| crystal | space group | method | net magnetization [μB/atom] |
|---|---|---|---|
| Ti9Ni2Ru18B8 | P4/mbm, no. 127 | r2SCAN | 0.10 |
| EuAtCl | Pnma, no. 62 | r²SCAN+rVV10 | 2.33 |
| Ni5SiS2 | I4/mmm, no. 139 | r²SCAN+rVV10 | 0.00 |
| Li2NiMn2O6 | Cmce, no. 64 | r²SCAN+U | 0.00 |
| Mn2Pd8Bi | C2/m, no. 12 | r2SCAN | 0.00 |
| Sr2CrPd3As4 | P-4m2, no. 115 | r2SCAN | 0.00 |
| Tl6MnI8 | P-31m, no. 162 | r²SCAN+U+rVV10 | 0.33 |
| YUSi2O8 | I-4m2 | r²SCAN+U | 0.00 |
| Fe4IrGa | P4/mmm, no. 123 | r2SCAN | 1.94 |
| Ce3AlCrS7 | P6_3, no. 173 | r2SCAN | 0.58 |
| CoNi4Zn5 | P4/mmm, no. 123 | r2SCAN | 0.14 |
| Sc3Co2IrSn3 | P-62m, no. 189 | r2SCAN | 0.00 |
| Cr2Mn4Zn3C3 | C2/c, no. 15 | r2SCAN | 0.00 |
| La2Co4GeSi3 | P4mm, no. 99 | r2SCAN | 0.00 |
| Ti2I3Cl3 | Pm | r²SCAN+U+rVV10 | 0.00 |
| KCdMnBr5 | C2/c | r²SCAN+U+rVV10 | 0.00 |